{"formula": "Ba2Ag", "sg": "P31m", "case": "Cd substituting for Ag (site 1 of 2), 1 in 9", "xc": "r²SCAN+SOC", "DOS within ~0.4 eV of E_F [states/eV per atom]": 1.153}
{"formula": "Ca3PdIn3Ge2", "sg": "P31m", "case": "neutral Ge vacancy, 27-atom cell", "xc": "HSE06", "DOS within ~0.4 eV of E_F [states/eV per atom]": 0.259}
{"formula": "Zn3Al5", "sg": "R-3m", "xc": "r2SCAN", "DOS within ~0.4 eV of E_F [states/eV per atom]": 0.348}
{"formula": "La2Ir3CuAl4", "sg": "C222", "case": "neutral Cu_Al defect (site 1 of 3), calculated in a cell of 30 atoms", "xc": "rev-vdW-DF2", "DOS within ~0.4 eV of E_F [states/eV per atom]": 0.624}
{"formula": "LaPd5P", "sg": "P4/mmm", "xc": "PBEsol", "DOS within ~0.4 eV of E_F [states/eV per atom]": 0.369}
{"formula": "LaRh2P2", "sg": "P3221", "case": "neutral La_i defect, calculated in a cell of 30 atoms", "xc": "PBEsol", "DOS within ~0.4 eV of E_F [states/eV per atom]": 0.491}
{"formula": "Cu3AsSe4", "sg": "I-42m", "xc": "r2SCAN", "DOS within ~0.4 eV of E_F [states/eV per atom]": 0.347}
{"formula": "HfTi2SnS8", "sg": "C2/m", "case": "As_S defect (next to 1 Hf and 2 Ti), 1/32 substitution", "xc": "HSE06", "DOS within ~0.4 eV of E_F [states/eV per atom]": 0.151}
{"formula": "Fe2CoPtB2", "sg": "Fmm2", "case": "neutral Co-on-Pt antisite, 36-atom cell", "xc": "r2SCAN", "DOS within ~0.4 eV of E_F [states/eV per atom]": 0.551, "spin polarization near the Fermi level [%]": -54.48, "total magnetic moment per cell [μB]": 39.93, "largest atomic spin magnetic moment [μB]": 2.685}
{"formula": "Ti10Al3Sb3", "sg": "P-62m", "case": "neutral Ar interstitial, 32-atom cell", "xc": "r²SCAN+SOC", "DOS within ~0.4 eV of E_F [states/eV per atom]": 0.705}
{"formula": "La2Pd6Zn", "sg": "P-3m1", "case": "neutral v_La defect, calculated in a cell of 27 atoms", "xc": "r²SCAN+SOC", "DOS within ~0.4 eV of E_F [states/eV per atom]": 0.346}
{"formula": "2H-NbSe2", "sg": "P63/mmc", "case": "Ge substituting for Se, 1 in 16", "xc": "MS0", "remark": "doubtful: the cells may differ in a second way, such as a distortion that only some of them made, so their differences needn't come from the stated change", "DOS within ~0.4 eV of E_F [states/eV per atom]": 0.574}